Calculated properties

When a V_N–F complex near the Si(001)/Si₂N₂O interface (depth in Si = 0.2 Å, relative to interface 1) is calculated with r2SCAN (remark: one site in one model; one charge is only metastable; the same calculation in HSE06 missed its lab check), the thermodynamic transition level ε(+2/+1) relative to the Si valence band maximum is -0.14 eV, the thermodynamic transition level ε(+2/0) relative to the Si valence band maximum is -0.14 eV, the thermodynamic transition level ε(+1/0) relative to the Si valence band maximum is -0.15 eV and the thermodynamic transition level ε(0/-1) relative to the Si valence band maximum is 1.46 eV.

We ran HISS on In on Si's site near the interface of SiO2 on Si(001) (model 3) (depth in Si = 3.4 Å, relative to interface 1) (remark: one site in one model; the same calculation in HSE06 missed its lab check) and found that its thermodynamic transition level ε(0/-1) relative to the Si valence band maximum is 0.19 eV.

When an O vacancy near the interface of Hf₀.₅Zr₀.₅O₂/SiO₂ on Si(001) (2.7 Å into the amorphous SiO2 from interface 2, the first interface of SiO2 with Hf0.5Zr0.5O2, at a site bonded to 2 Si) is calculated with r2SCAN (remark: one site in one model; one charge is only metastable; not converged with the cell's size; the same calculation in HSE06 missed its lab check), the thermodynamic transition level ε(+2/0) relative to the Si valence band maximum is -0.25 eV.

We ran HSE06 on vacant O site near the junction of HfSiO₄ with the (001) surface of Si (0.4 Å into amorphous HfSiO₄ from interface 1, the upper Si(001) face against HfSiO₄) (remark: one site in one model; one charge is only metastable; this method missed its lab check) and found that its thermodynamic transition level ε(+1/0) relative to the Si valence band maximum is -0.04 eV.

We ran HSE06 on a V_Si–H complex near the interface of Si₃N₄ on Si(001) (depth in Si = 1.2 Å, relative to interface 1) (remark: one site in one model; one charge is only metastable; this method missed its lab check) and found that its thermodynamic transition level ε(-2/-3) relative to the Si valence band maximum is 2.56 eV.

We ran r2SCAN on a near-interfacial V_Si center in a HfO₂-on-Si(001) stack (3.0 Å into the Si from interface 2, the lower (001) face of Si against HfO2, at a site bonded to 4 Si) (remark: one site in one model; one charge is only metastable; the same calculation in HSE06 missed its lab check) and found that its thermodynamic transition level ε(-1/-2) relative to the Si valence band maximum is 1.02 eV.

We ran HISS on a Si vacancy with added 2 H near the interface of Si4O5N2 on Si(001) (3.4 Å into the Si from interface 1) (remark: one site in one model; the same calculation in HSE06 missed its lab check) and found that its thermodynamic transition level ε(+1/0) relative to the Si valence band maximum is 0.14 eV and its thermodynamic transition level ε(0/-1) relative to the Si valence band maximum is 1.12 eV.

When an O vacancy near the interface of ZrO2/SiO2 on Si(001) (2.8 Å into the amorphous ZrO2 from interface 3, the second interface of SiO2 with ZrO2, at a site bonded to 4 Zr) is calculated with TASK (remark: one site in one model; a metastable level in HSE06; the same calculation in HSE06 missed its lab check), the thermodynamic transition level ε(+1/0) relative to the Si valence band maximum is 0.26 eV.

When a Si vacancy near the interface of Al2O3 on Si(001) (8.6 Å into the Si from interface 1, the upper (001) face of Si against Al2O3, at a site bonded to 4 Si) is calculated with r2SCAN (remark: one site in one model; a nearby site is lower; a lower state of another sort isn't counted; the defect moves or rebonds away from this site; the same calculation in HSE06 missed its lab check), the thermodynamic transition level ε(0/-1) relative to the Si valence band maximum is 0.42 eV.